DFT results

We ran PBEsol on lanthanum manganite (LaMnO3) in Pm-3m and found that its net magnetic moment is 0.73 μB/atom. We ran PBE+D3(BJ) on As2Cl2InV in Amm2 and found that its net magnetic moment is 0.12 μB/atom.